compound; space group; functional; number of interstitial electrons per formula unit
Ca5Cu2Au; I4/mcm; r²SCAN; 0.06
Ba₆As₂N; P2₁/c; r2SCAN+rVV10; 0.10